Calculated properties

With DFT-PBEsol, we obtain for ordered In0.75Ga0.25As (I4/mmm, no. 139) (+1.6% (001) biaxial strain) a mean density of states in a window of roughly ±0.2 eV centred on E_F of 0.564 states/eV per atom, a ΔE vs. the undeformed cell of 5.803 meV per atom and a mean biaxial stress (tension positive) of 2.590 GPa. Calculations on Pb2Lu2O5 (P4/mmm, no. 123) with HISS+SOC yield a lowest zone-centre optic mode frequency (negative when imaginary) of -144.7 cm⁻¹. Calculations on NbPdSi (Pnma, no. 62) (-2.4% (010) biaxial strain) with hybrid DFT (HSE06) (remark: doubtful: the average over energy may be far from the value at the Fermi level itself, and can even change the other way) yield a mean density of states in a window of roughly ±0.4 eV centred on E_F of 0.407 states/eV per atom. With DFT (LDA), we obtain for K3ClBr2 (P-3m1, no. 164) a volume per atom of 31 Å³/atom. With hybrid DFT (HSE06), we obtain for ordered Al0.5Ga1.5Si2O7 (P1, no. 1) a computed smallest valence-to-conduction band gap at the same k-point of 6.139 eV. Calculations on V2MoAl (P42/mmc) (-1.5% uniaxial strain along [110]) with MACE-MPA-0 (machine-learned potential) yield a ΔE vs. the undeformed cell of 1.737 meV per atom and a σ (uniaxial, tension positive) of -2.552 GPa. With optB88-vdW, we obtain for Hf2Ni4ZnAl (P-3m1, no. 164) a volume per atom of 14 Å³/atom. Calculations on Cd4PbS3Te2 (Cm, no. 8) (lattice fixed to that of Cd4HgS3Te2) with DFT (r2SCAN) yield a mean nearest-neighbor separation of 2.606 Å and an average of the 4 shortest interatomic distances from the Pb site of 2.997 Å. Calculations on LiH3N3C3Se3Cl (R3m) (at 2 GPa) with B3LYP yield a computed smallest valence-to-conduction band gap at the same k-point of 2.581 eV. Calculations on MgSnF6 (P4/mmm, no. 123) (P4/mmm site ordering, fraction of unlike pairs = 67%) with DFT-PBEsol yield a volume per atom of 16 Å³/atom. With DFT-PBEsol, we obtain for FeGaIn (Pmmm) a volume per atom of 17 Å³/atom. With rSCAN, we obtain for ordered Ta2.5Nb2.5Mn (Pmmm, no. 47) a computed electronic band gap of 0.0 eV. Calculations on GeSi10C3 (R3m, no. 160) with OFR2 yield a mean density of states in a window of roughly ±0.4 eV centred on E_F of 0.132 states/eV per atom. Calculations on NiAl3 (Pmmm) (-2.4% biaxial strain in the (010) plane, other dimensions held) with DFT (r2SCAN) yield a mean density of states in a window of roughly ±0.2 eV centred on E_F of 0.381 states/eV per atom, a mean Fermi velocity ⟨v_F⟩ of 7.493 10⁵ m/s, a ΔE vs. the undeformed cell of 15.45 meV per atom and a mean biaxial stress (tension positive) of -7.814 GPa. Calculations on Au3Li4 (Immm, no. 71) with PET-OMat-S (machine-learned potential) yield a compression modulus of 52 GPa. Calculations on Nb2VCr (P4/mmm) with hybrid DFT (HSE06) yield a mean density of states in a window of roughly ±0.2 eV centred on E_F of 0.990 states/eV per atom, a mean Fermi velocity ⟨v_F⟩ of 4.923 10⁵ m/s, a G_VRH of 20.87 GPa, a VRH-averaged elastic modulus E of 60.51 GPa, an elastic tensor component C11 of 324.5 GPa and an elastic tensor component C12 of 163.1 GPa. With hybrid DFT (HSE06), we obtain for MnCr2GeSe6 (R3, no. 146) a total magnetic moment per atom of 1.1 μB per atom. With hybrid DFT (HSE06), we obtain for Zr2C (P-3m1) a volume per atom of 17 Å³/atom. With hybrid DFT (HSE06), we obtain for Ti3MoGa2 (Cmmm, no. 65) a compression modulus of 154 GPa. Calculations on Cr3Zn3O8 (R-3m) with DFT (r2SCAN) yield a total magnetic moment per atom of 0.6 μB per atom. Calculations on NiCu5 (Cmmm, no. 65) (pressure: 5 GPa) with DFT (r2SCAN) yield a maximum first-shell bond length around nickel of 2.495 Å and a volume strain ε_V of -2.657 %. Calculations on Cd3SnSeTe3 (R3m, no. 160) with r2SCAN-L yield a mean density of states in a window of roughly ±0.2 eV centred on E_F of 0.155 states/eV per atom. With EAM (force field), we obtain for Fe2Co7Pt3 (Cm) (remark: without LO-TO splitting) a maximum zone-center phonon frequency (no LO-TO splitting) of 294 cm⁻¹. With PET-MAD-S 1.6+D3(BJ) (machine-learned potential), we obtain for α-As2Te3 (C2/m, no. 12) (uniaxial [001] strain of +2%) a ΔE vs. the undeformed cell of 0.876 meV per atom and a σ (uniaxial, tension positive) of 0.472 GPa. Calculations on C6H8Cl2N2Pt (P2/c, no. 13) with rVV10 yield an enthalpy of formation of -0.3 eV atom⁻¹. With DFT-PBEsol, we obtain for Ag5Pd3Al (Imm2, no. 44) (-1.2% (010) biaxial strain) a computed electronic band gap of 0.0 eV. With hybrid DFT (HSE06), we obtain for Hf3TaSe8 (P-3m1) (remark: doubtful: it includes the strain energy of another functional's geometry) an enthalpy of formation of -1.4 eV atom⁻¹. With SG4, we obtain for In4HgS3 (P2/c) (remark: doubtful: it includes the strain energy of another functional's geometry) an enthalpy of formation of -0.3 eV atom⁻¹. With GFN1-xTB (tight binding), we obtain for PbSi4C5 (Cm, no. 8) a CBM effective mass of 0.39 mₑ. With DFT (r2SCAN), we obtain for MnFeCo3Ni3 (C2/m, no. 12) (remark: doubtful) an enthalpy of formation of -0.1 eV atom⁻¹. With TASK, we obtain for Cu2CdSnSe4 (C2, no. 5) a mean density of states in a window of roughly ±0.4 eV centred on E_F of 0.436 states/eV per atom. With DFT (r2SCAN), we obtain for PtMg7 (Fm-3m, no. 225) an enthalpy of formation of -0.2 eV atom⁻¹.